First-principles data

According to r²SCAN, an H atom (neighbours Zn at 1.61 Å (which has 3 O), In at 2.03 Å (3 O); nearest O at 2.44 and 2.50 Å) at an O vacancy with one H 2.7 Å away (charge -1; as H on metal; the missing O was bonded to 2 In and 1 Ga; the metals nearest to the vacant site are In at 1.5 Å, Ga at 1.7 Å, In at 2.9 Å, Zn at 3.2 Å and In at 3.3 Å) in amorphous indium gallium zinc oxide with an atomic ratio of In:Ga:Zn = 3:1:1 (remark: such values missed their lab check, which had only other elements; a learned potential made the glass; metals trap two of the electrons, and in HSE06 such forms are almost never as stable as charge +1; includes a lasting rearrangement of the glass) has a C_Q (e²qQ/h) of ²H of 0.054 MHz and a quadrupolar asymmetry parameter ηQ of 0.36.
At the LAK on r2SCAN geometries level, an H atom (neighbours Zn at 1.59 Å (which has 3 O), Ga at 2.14 Å (4 O); nearest O at 2.42 and 2.49 Å) at interstitial H (charge -1; as H on metal; nearest metals Zn at 1.6 Å, Ga at 2.1 Å, Ga at 2.4 Å, Zn at 3.0 Å and Zn at 3.1 Å) in amorphous Ga-Zn oxide (Ga:Zn = 1:1) (remark: such values missed their lab check, which had only other elements; a learned potential made the glass; usually not the lowest form at this charge) shows a C_Q (e²qQ/h) of ²H of 0.072 MHz and a quadrupolar asymmetry parameter ηQ of 0.21.
According to r²SCAN, an H atom (of a hydroxyl; nearest O at 0.973 and 1.85 Å; its O has Ga at 1.89 Å (which has 5 O), In at 2.27 Å (5 O)) at interstitial H (charge -1; as a hydroxyl; nearest metals Ga at 2.4 Å, Ga at 2.5 Å, In at 2.6 Å, In at 2.7 Å and Zn at 3.2 Å) in amorphous indium gallium zinc oxide with an atomic ratio of In:Ga:Zn = 3:1:2 (remark: such values missed their lab check, which had only other elements; a learned potential made the glass; it may ionize in a larger cell; metals trap two of the electrons, and in HSE06 such forms are almost never as stable as charge +1) has a C_Q (e²qQ/h) of ²H of 0.262 MHz and a quadrupolar asymmetry parameter ηQ of 0.09.